First-principles data

compound; symmetry; case; theory; remark; result
Al4CuRu; I422, No. 97; -; GGA-PBE; -; mean density of states in a window of roughly ±0.4 eV centred on EF 0.483 states/eV per atom
PNbS4(100) slab; I-4, No. 82; 5.6 Å slab; GGA-PBEsol; doubtful: the cells may differ in a second way, such as a distortion that only some of them made, so their differences needn't come from the stated change; surface energy per unit area 0.24 J m-2
LiNaCO3; C2/m, No. 12; -; MACE-MPA-0 (machine-learned potential); doubtful: the cell and its end members may not have kept one structure; enthalpy of mixing ΔH_mix from the C2/m end members Na2CO3 and Li2CO3 49.60 meV/atom
Li3Mg2; C2/m; -; GGA-PBE; -; lowest Γ-point phonon frequency excluding acoustic modes (imaginary reported as negative) 109.8 cm^-1
BiLi3; P6_3/mmc, No. 194; neutral Li vacancy defect (9-fold site), 24-atom cell, Li-rich growth conditions; PET-OMat-S (machine-learned potential); -; defect formation enthalpy ΔHf 1.27 eV
Ni7RuSi4; C2/m, No. 12; -; PET-OMat-S (machine-learned potential); -; "Voigt–Reuss–Hill shear modulus 73.00 GPa; Young's modulus (Voigt–Reuss–Hill average) 195.9 GPa; ν (Hill average) 0.342; longitudinal wave velocity of the polycrystalline aggregate 6.299 km s⁻¹; polycrystalline transverse sound velocity 3.089 km s⁻¹; Debye characteristic temperature from elastic data 460.4 K"
Sn2Ge2Te5Se3; -; two-dimensional crystal; r²SCAN; -; enthalpy of formation -0.05 eV atom⁻¹
HgCd4Te3Se2; Imm2, No. 44; -; r²SCAN; -; "directionally averaged hole effective mass (harmonic mean) 0.157 m₀; enthalpy of mixing ΔH_mix from the Imm2 end members Cd4HgTe5 and Cd4HgSe5 11.95 meV/atom"
orthorhombic MoGe2(001) slab; -; 4.3 Å slab; GGA-PBEsol; -; "mean nearest-neighbor separation 2.523 angstrom; separation of the film's two opposite outermost atomic planes 2.484 angstrom; shortest interatomic distance 2.520 angstrom"
KF; -; (110)-oriented film, roughly 11 angstroms thick; HSE; -; calculated direct band gap 6.221 eV
AlCoRhTi(110) slab; P4mm, No. 99; 6.4 Å slab; r²SCAN; -; work function φ 4.75 eV
L11 CuNi; R-3m, No. 166; -; GGA-PBEsol; -; "a 2.473 angstrom; lattice constant c 12.20 angstrom"
ScAlN2; C2; -; PET-OMat-S+D3(BJ) (machine-learned potential); -; enthalpy of formation -1.67 eV atom⁻¹
CuZrSiAs; P4/nmm, No. 129; Sn on the As site, sublattice concentration 1/8; GGA-PBEsol; -; mean density of states in a window of roughly ±0.4 eV centred on EF 0.215 states/eV per atom
Mn5Si3-type Y5Si3; -; Ge on the Si site, sublattice concentration 1/12; GGA-PBEsol; -; substitutional energy -0.30 eV
Al2MgH8; -; Cd on the Al site in a sheet, sublattice concentration 1/8; GGA-PBEsol; -; "a 5.262 angstrom; vertical distance between the top and bottom atoms 6.830 angstrom; mean dopant-site bond length (CN = 4) 1.787 angstrom; relative change in area per atom 2.246 %"